First-principles data

## CdC$_2$H$_3$PO$_3$·H$_2$O (Pmn2$_1$, No. 31)
r2SCAN+rVV10 results
mean Bader basin volume (Cd): 14.4 Å³
mean Bader basin volume (H): 4.5 Å³
mean Bader basin volume (C): 13.7 Å³
mean Bader basin volume (P): 3.5 Å³
mean Bader basin volume (O): 15.5 Å³

## Dy2Ti2O5Se2 (I4/mmm)
r²SCAN results
volume: 15.7 Å³ per atom

## CaAg3Sb2 (Immm)
r²SCAN results
volume: 23.5 Å³ per atom

## Ti$_2$MnCoPt$_2$Ga$_2$ (P$\bar{4}$m2, No. 115)
r2SCAN + spin-orbit coupling results
magnetic anisotropy constant: -0.95 MJ/m³
magnetic anisotropy energy: -0.34 meV per magnetic atom
spin magnetisation: 0.12 T

## BaZn4 (I4/mmm)
r²SCAN results
electrons per atom (filled shells, Ba 5p): 6.0
band centre from the Fermi level (filled shells, Ba 5p): -13.62 eV
electrons per atom (filled shells, Zn 3d): 10
band centre from the Fermi level (filled shells, Zn 3d): -7.37 eV

## BaRh12P6 (R-3m)
r²SCAN results
electrons per atom (filled shells, Ba 5p): 6.0
band centre from the Fermi level (filled shells, Ba 5p): -13.77 eV
electrons per atom (filled shells, Rh 4d): 8.2
band centre from the Fermi level (filled shells, Rh 4d): -3.06 eV
electrons per atom (filled shells, P 3p): 3.4
band centre from the Fermi level (filled shells, P 3p): -5.80 eV

## intermetallic SrMgInAl$_2$ (Imm2, No. 44)
r²SCAN results
absorption of a small sphere in water (400 to 700 nm): 11 μm²/μm³
absorption of a small sphere in water (700 to 1350 nm): 5.1 μm²/μm³

## intermetallic NbIr (Pmma, No. 51)
r²SCAN results
computed band gap with spin-orbit coupling: 0.00 eV
observed: NbIr (phase not stated): band gap 0 eV (a metal, no gap)

## Rb$_2$TeBr$_2$Cl$_4$ (I4/m, No. 87)
r2SCAN+rVV10 shifted to the HSE06 gap results
onset of direct absorption at 1 per μm: 3.25 eV
computed onset above band gap: 0.40 eV
onset of direct absorption at 10 per μm: 3.31 eV
direct absorption at 589 nm: 0.00 per μm
efficiency of an ideal solar cell 0.5 μm thick by direct absorption: 2.2 %

## intermetallic NiPd$_2$Au (R$\bar{3}$m, No. 166)
r²SCAN results
mean Bader basin volume (Ni): 11.3 Å³
mean Bader basin volume (Pd): 15.5 Å³
mean Bader basin volume (Au): 17.0 Å³

## intermetallic YZrRh (Pnma, No. 62)
r²SCAN results
interband ε2 (0.5 eV): 70
interband ε2 (0.75 eV): 42
interband ε2 (1 eV): 27
interband ε2 (1.25 eV): 21
interband ε2 (1.5 eV): 19
interband ε2 (2 eV): 16

## rubidium fluoride Rb$_2$F$_3$ (Cmc2$_1$, No. 36)
r²SCAN results
mean Bader basin volume (Rb): 25.0 Å³
mean Bader basin volume (F): 16.3 Å³

## francium copper scandium fluoride FrCuScF$_6$ (Imma, No. 74)
r²SCAN results
volume: 16.7 Å³ per atom

## CsP (P212121)
HSE06 results
computed band gap: 1.51 eV

## intermetallic Pd$_5$CuZn$_6$ (Cmmm, No. 65)
r²SCAN results
states at the Fermi level per eV per atom of its element (Pd 4d): 0.12
states at the Fermi level per eV per atom of its element (Cu 3d): 0.069
states at the Fermi level per eV per atom of its element (Zn 3d): 0.007

## zirconium zinc silicide ZrZn$_2$Si (P4/mmm, No. 123)
r²SCAN results
states at the Fermi level: 0.24 per eV per atom